Calculated properties

1. Rb$_3$SbO$_4$ (I-42m): r²SCAN+SOC valence spin splitting 0.00 meV, conduction spin splitting 0.00 meV
2. CsAgSiO3 (C2/m): r²SCAN+SOC valence spin splitting 0.00 meV, valence spin splitting coefficient α 0.00 eV Å, conduction spin splitting 0.00 meV, conduction spin splitting coefficient α 0.00 eV Å
3. SiSeBr (P2/m): r²SCAN+SOC valence spin splitting 0.00 meV, valence spin splitting coefficient α 0.00 eV Å, conduction spin splitting 0.00 meV, conduction spin splitting coefficient α 0.00 eV Å
4. FrRb$_2$Sb (Fm-3m): r²SCAN+SOC valence spin splitting 0.00 meV, valence spin splitting coefficient α 0.00 eV Å, conduction spin splitting 0.00 meV, conduction spin splitting coefficient α 0.00 eV Å
5. Rb$_2$NaLiTe$_2$ (Ibam): r²SCAN+SOC valence spin splitting 0.00 meV, valence spin splitting coefficient α 0.00 eV Å, conduction spin splitting 0.00 meV, conduction spin splitting coefficient α 0.00 eV Å
6. C$_{12}$H$_{22}$CdN$_4$O$_{14}$ (P-1): r²SCAN+SOC valence spin splitting 0.00 meV, valence spin splitting coefficient α 0.00 eV Å, conduction spin splitting 0.00 meV, conduction spin splitting coefficient α 0.00 eV Å
7. GeO (Pca21): r²SCAN+SOC valence spin splitting 0.00 meV, conduction spin splitting 2 meV
8. LiInAl$_2$Cl$_8$ (P-3m1): r²SCAN+SOC valence spin splitting 0.00 meV, valence spin splitting coefficient α 0.00 eV Å, conduction spin splitting 0.00 meV, conduction spin splitting coefficient α 0.00 eV Å
9. Cs2TeS2 (Cmc21): r²SCAN+SOC valence spin splitting 0.00 meV, conduction spin splitting 21 meV
10. Li2ZnSnO4 (Pc): r²SCAN+SOC valence spin splitting 0.00 meV, conduction spin splitting 0.00 meV
11. C$_{13}$H$_{15}$ClN$_2$O$_6$ (P2$_1$): r²SCAN+SOC valence spin splitting 0.00 meV, conduction spin splitting 0.00 meV
12. ZnCr$_2$O$_7$ (P2$_1$): r²SCAN+SOC valence spin splitting 5 meV, conduction spin splitting 0.00 meV
13. LaSnTe$_3$ (C2/m): r²SCAN+SOC valence spin splitting 0.00 meV, valence spin splitting coefficient α 0.00 eV Å, conduction spin splitting 0.00 meV, conduction spin splitting coefficient α 0.00 eV Å
14. 8H polytype of CdI$_2$ (P3m1): r²SCAN+SOC valence spin splitting 0.00 meV, conduction spin splitting 4 meV, conduction spin splitting coefficient α 0.07 eV Å
15. Ca$_2$MgAl$_2$Si$_3$O$_{12}$ (P1): r²SCAN+SOC valence spin splitting 6 meV, conduction spin splitting 0.00 meV
16. Fr$_2$AuCl$_5$ (I4mm): r²SCAN+SOC valence spin splitting 1 meV, conduction spin splitting 0.00 meV
17. Na2Tl2OBr2 (I4/mmm): r²SCAN+SOC valence spin splitting 0.00 meV, valence spin splitting coefficient α 0.00 eV Å, conduction spin splitting 0.00 meV, conduction spin splitting coefficient α 0.00 eV Å
18. BaAg2SiSeS3 (P1): r²SCAN+SOC valence spin splitting 0.00 meV, valence spin splitting coefficient α 0.05 eV Å, conduction spin splitting 0.00 meV
19. IrSbTe (P213): r²SCAN+SOC valence spin splitting 49 meV, conduction spin splitting 1 meV, conduction spin splitting coefficient α 0.05 eV Å
20. KAsBr$_4$ (C2/c): r²SCAN+SOC valence spin splitting 0.00 meV, valence spin splitting coefficient α 0.00 eV Å, conduction spin splitting 0.00 meV, conduction spin splitting coefficient α 0.00 eV Å
21. Al$_2$SnO$_4$F$_2$ (Pnma): r²SCAN+SOC valence spin splitting 0.00 meV, valence spin splitting coefficient α 0.00 eV Å, conduction spin splitting 0.00 meV, conduction spin splitting coefficient α 0.00 eV Å
22. Ba$_2$TaMoN$_5$ (Cmc2$_1$): r²SCAN+SOC valence spin splitting 43 meV, conduction spin splitting 15 meV, conduction spin splitting coefficient α 0.35 eV Å
23. Na2Zn3SnP4 (Cm): r²SCAN+SOC valence spin splitting 0.00 meV, conduction spin splitting 0.00 meV, conduction spin splitting coefficient α 0.10 eV Å
24. Rb$_2$KRhCl$_6$ (P-3m1): r²SCAN+SOC valence spin splitting 0.00 meV, valence spin splitting coefficient α 0.00 eV Å, conduction spin splitting 0.00 meV, conduction spin splitting coefficient α 0.00 eV Å